r2SCAN meta-GGA predicts that an O atom (bonded to 2 Ga and 1 Zn; 3.03 Å from the defect) at an O vacancy holding one H (charge -1; as H on metal; the missing O was bonded to 1 Ga and 2 Zn; nearest metals Ga at 1.8 Å, Zn at 2.1 Å, In at 2.5 Å, Zn at 3.0 Å and Zn at 3.4 Å) in amorphous InGaZnO4 (a-InGaZnO4) (remark: not checked against measurements; a learned potential made the glass; metals trap two of the electrons, and in HSE06 such forms are almost never as stable as charge +1; includes a lasting rearrangement of the glass; without the cell's charged background, about 0.2 eV higher per unit of positive charge; with the core hole its sign may differ) has an initial-state O 1s binding-energy shift (relative to its element's mean in the defect-free film) of 0.43 eV and an initial-state O 1s binding-energy shift (relative to the same atom without the defect) of 0.18 eV.